DFT results

DFT (LDA) run on CaCuBi, (110) slab, thickness ≈ 9 Å finished: ionization energy = 3.1 eV
DFT-r2SCAN run on CuGaOS (P21/c, No. 14), (001) surface, d_slab = 14.7 Å finished: ionization energy = 5.0 eV
DFT-r2SCAN run on Mg2Cd3Te5 (C2, No. 5), (100) surface, d_slab = 5.1 Å finished: ionization energy = 5.9 eV
DFT-HSE06 run on NaAgC2 (P4/mmm, No. 123), (110) surface, d_slab = 10.5 Å finished: ionization energy = 6.1 eV